Calculated properties

At the r2SCAN level, the (310) SrCu9Al4 surface (I4/mcm) shows a surface energy of 1.49 J/m². According to the study of adsorption in HSE06+D4 (starting from r²SCAN+rVV10's structures), the (230) surface of Cd3ZnTe2Se2 (Pmn21) has an adsorption energy of O by HSE06+D4 of 1.99 eV, an adsorption energy of S by HSE06+D4 of 0.63 eV and an adsorption energy of O less that of S by HSE06+D4 of 1.36 eV.